Calculated properties

crystal; case; method; remark; oxygen K-edge photoabsorption onset (defined by σ reaching 0.25 Mb) [eV]; spectral centroid Ec of the oxygen K-edge absorption in the range 528 to 548 eV [eV]; photon energy of the 1st of 4 absorption maxima at the oxygen K edge [eV]; energy of the 2nd of 4 peaks in the O K-edge XANES [eV]; E_peak (O K-edge absorption, peak 3 of 4) [eV]; 4th peak energy in O K-XANES (of 4 peaks) [eV]
amorphous In-Ga-Zn-O (In:Ga:Zn = 1:4:1); "O atom (neighbours Ga at 1.92 Å (which has 4 O), In at 2.15 Å (5 O), Ga at 2.18 Å (5 O), In at 2.19 Å (5 O); 2.5 Å from the defect) at an O vacancy (charge +2; the missing O was bonded to 1 In and 2 Ga; nearest metals In at 2.2 Å, Ga at 2.7 Å, Ga at 2.8 Å, In at 3.3 Å and Ga at 3.5 Å), 1 eV broadening, energy scale calibrated to ZnO's measured peak"; r2SCAN with a full core hole; "such values missed their lab check; a learned potential made the glass"; 531.74; 538.67; 533.1; 535.4; 540.4; 547.2